compound  space group  system  theory  remark  result
Na2Sr2Ag15  R-3m  -  GGA-PBEsol  -  bulk modulus 75 GPa
ZnGa3ON3  #1  -  r²SCAN  -  density 6.00 g/cm³; energy above competing phases 32 meV/atom; cohesive energy 4.27 eV/atom
Mg2ZnSeS2  #36  -  r²SCAN+rVV10  -  lattice thermal conductivity in its best direction at 300 K by the Boltzmann equation in r2SCAN 12.52 W/(m K)
Pb2TeS  #166  -  strained cells' stresses (r²SCAN)  -  longitudinal modulus, as AMSET was given it 86 GPa
Ti3N2  #167  -  Meep, on r²SCAN  -  wire-grid extinction ratio at 365 nm 24.6 dB; wire-grid transmittance at 365 nm 65 %
Na3Ba2Cu2  #166  spin-orbit: if heavy  phonons alone in r²SCAN, at 300 K  -  phonon-limited resistivity at 300 K in r2SCAN, with any correction for spin-orbit coupling 46.95 μΩ cm; mean free path of electrons at 300 K in r2SCAN, with any correction for spin-orbit coupling 6.8 nm
SmZnSn  #194  -  r²SCAN  -  width of the hyperbolic range of photon energy 0.04 eV; chroma C* 5; lightness L* 76; redness a* 5; yellowness b* 0.0; least plasma energy over polarisations 1.52 eV
chalcopyrite MgSiAs2  -  -  derived from AMSET without the carriers' screening of phonons (r²SCAN's bands fitted to HSE06's, with spin-orbit coupling), and from the phonons' Boltzmann equation (r²SCAN+rVV10)  -  peak figure of merit with electrons at 600 K for the lattice scaled from 300 K 0.096
HoIn3  #221  -  r²SCAN  4f moments left out  net magnetic moment 0.0 μB per atom
BiAl(BO3)2  R-3  -  HSE  -  computed least direct gap 5.80 eV; computed band gap with spin-orbit coupling 4.46 eV
NaAuIn2 (010)  #63  -  r²SCAN+rVV10  -  surface energy 0.7 J/m²
Mn2Co21B6  #225  -  r²SCAN  -  volume 10 Å³ per atom